Simulation summary

According to LAK + Landauer transport, the Σ57 (871)[-111] symmetric tilt grain boundary in bcc Mo (remark: the same calculation in r2SCAN missed its lab check) has an area-specific resistance of 0.610 fΩ m², a R̄ of 40.6 % and an areal Landauer conductance of 0.6661 ×10¹⁵ S/m².
At the LAK + Landauer transport level, the bcc W(110) / L12 Al3Sc(111) junction (listed from the bottom up, matched at 12:3 surface cells, strained by up to 2.6%, close-packed rows parallel) (remark: the same calculation in r2SCAN missed its lab check on sharp joins of pure metals; an idealized interface) shows an area-specific resistance of 2.92 fΩ m², an electron reflection coefficient R (mean), bottom W side incidence of 68.1 %, an average electron reflection probability on incidence from the upper Al3Sc of 60.2 % and an areal Landauer conductance of 0.2193 ×10¹⁵ S/m².
According to PBEsol + Landauer transport, the hcp Ru(0001) / Si-terminated fluorite CoSi2(111) junction (layers listed bottom to top, 13:7 commensurate supercell, up to 1% strain, close-packed directions misaligned by 5° between successive crystals) (remark: the same calculation in r2SCAN missed its lab check on sharp joins of pure metals; an idealized interface) has an area-specific resistance of 1.61 fΩ m², an electron reflection coefficient R (mean), bottom Ru side incidence of 76.0 %, an average electron reflection probability on incidence from the upper CoSi2 of 52.1 % and an areal Landauer conductance of 0.3989 ×10¹⁵ S/m².
According to LAK + Landauer transport, the W/TaN/W sandwich with bcc (110) leads and ~10 Å of melt-quenched TaN (lowest-energy structure of 3 small-cell samples, stack written from bottom to top, close-packed directions parallel) (remark: the same calculation in r2SCAN missed its lab check on sharp joins of pure metals; a learned potential made the glass) has an area-specific resistance of 6.29 fΩ m², a R̄ of 81.5 % and an areal Landauer conductance of 0.1296 ×10¹⁵ S/m².
According to PBEsol + Landauer transport, the Σ33 (118)[1-10] symmetric tilt grain boundary in fcc Cu (remark: the same calculation in r2SCAN missed its lab check; may include another fault beside the boundary; a lower structure may exist; may depend on the cell's size) has an area-specific resistance of 0.109 fΩ m², a R̄ of 10.9 % and an areal Landauer conductance of 1.002 ×10¹⁵ S/m².
According to PBEsol + Landauer transport, two CsCl-type IrAl(110) electrodes joined by 7.9 O atoms per nm² (stack given from the bottom upwards, close-packed rows aligned) (remark: the same calculation in r2SCAN missed its lab check on sharp joins of pure metals; an idealized interface; a lower structure may exist) has an area-specific resistance of 10.1 fΩ m², a R̄ of 76.5 % and an areal Landauer conductance of 0.07558 ×10¹⁵ S/m².
At the PBEsol + Landauer transport level, the fcc Cu(111) / ~10 Å melt-quenched Ti3SiN4 / fcc Cu(111) junction (lowest-energy of 3 small samples, listed bottom to top, close-packed rows parallel, both leads aligned) (remark: the same calculation in r2SCAN missed its lab check on sharp joins of pure metals; a learned potential made the glass) shows an area-specific resistance of 4.77 fΩ m², a R̄ of 84.2 % and an areal Landauer conductance of 0.1764 ×10¹⁵ S/m².
According to LAK + Landauer transport, the C54 TiSi2(001) / 7 atomic planes of N-terminated rock-salt TiN(111) / hcp Ru(0001) junction (lowest layer first, 2D unit cells matched 3:7:9, largest strain 2.7%, 18° then 19° between close-packed rows of neighboring crystals, shortest axis a, longest axis c) (remark: the same calculation in r2SCAN missed its lab check on sharp joins of pure metals; an idealized interface) has an area-specific resistance of 3.33 fΩ m², a mean electron reflectivity (incidence from the lower TiSi2) of 59.5 %, an electron reflection coefficient R (mean), top Ru side incidence of 87.1 % and an areal Landauer conductance of 0.2204 ×10¹⁵ S/m².
According to LAK + Landauer transport, the Σ51 (1 1 10)[1-10] symmetric tilt grain boundary in bcc Nb (remark: the same calculation in r2SCAN missed its lab check) has an area-specific resistance of 0.558 fΩ m², a R̄ of 51.5 % and an areal Landauer conductance of 0.9242 ×10¹⁵ S/m².
According to LAK + Landauer transport, the bcc W(110)/S (7 atoms/nm²)/bcc W(110) interface (stack given from the bottom upwards, close-packed rows aligned) (remark: the same calculation in r2SCAN missed its lab check on sharp joins of pure metals; an idealized interface) has an area-specific resistance of 1.83 fΩ m², a R̄ of 56.0 % and an areal Landauer conductance of 0.3064 ×10¹⁵ S/m².
According to LAK + Landauer transport, the Σ53 (720)[001] symmetric tilt grain boundary in fcc Ir (remark: the same calculation in r2SCAN missed its lab check) has an area-specific resistance of 0.844 fΩ m², a R̄ of 62.9 % and an areal Landauer conductance of 0.7454 ×10¹⁵ S/m².
According to PBEsol + Landauer transport, the bcc W(110) / 7 atomic planes of N-terminated rock-salt TiN(111) / bcc Mo(110) junction (listed bottom to top, 10:9:10 surface-cell match, strain ≤ 1.1%, close-packed rows parallel) (remark: the same calculation in r2SCAN missed its lab check on sharp joins of pure metals; an idealized interface) has an area-specific resistance of 2.47 fΩ m², an electron reflection coefficient R (mean), bottom W side incidence of 67.8 %, an electron reflection coefficient R (mean), top Mo side incidence of 75.6 % and an areal Landauer conductance of 0.2901 ×10¹⁵ S/m².
According to PBEsol + Landauer transport, the CsCl-type RuAl(110) / about 10 Å of melt-quenched TiN / CsCl-type RuAl(110) junction (lowest-energy structure of 3 small-cell samples, stack written from bottom to top, close-packed directions parallel) (remark: the same calculation in r2SCAN missed its lab check on sharp joins of pure metals; a learned potential made the glass) has an area-specific resistance of 5.09 fΩ m², a R̄ of 87.4 % and an areal Landauer conductance of 0.1716 ×10¹⁵ S/m².
At the r2SCAN + Landauer transport level, the (31-41) twin boundary in hcp Re (remark: this method missed its lab check) shows an area-specific resistance of 1.83 fΩ m², a R̄ of 67.2 % and an areal Landauer conductance of 0.3677 ×10¹⁵ S/m².
At the r2SCAN + Landauer transport level, the bcc Mo(110) / one sheet of graphene / fcc Cu(111) junction (bottom to top, 7:9:9 surface-cell match, max strain 2.4%, close-packed rows of each layer rotated 6° then 0° from the layer below, zigzag rows for the sheet) (remark: this method missed its lab check on sharp joins of pure metals; an idealized interface) shows an area-specific resistance of 3.67 fΩ m², an electron reflection coefficient R (mean), bottom Mo side incidence of 81.3 %, an electron reflection coefficient R (mean), top Cu side incidence of 80.4 % and an areal Landauer conductance of 0.2205 ×10¹⁵ S/m².
According to r2SCAN + Landauer transport, the hcp Ru(0001) / 1 atomic plane of bcc Mo(110) / hcp Ru(0001) junction (written from the bottom layer up, lattice-matched with 15:14:15 surface cells, strains up to 1.8%, close-packed rows misoriented by 11° at the lower interface and 11° at the upper) (remark: this method missed its lab check on sharp joins of pure metals; an idealized interface; a layer is distorted or partly rebuilt) has an area-specific resistance of 0.469 fΩ m², a R̄ of 43.9 % and an areal Landauer conductance of 0.9367 ×10¹⁵ S/m².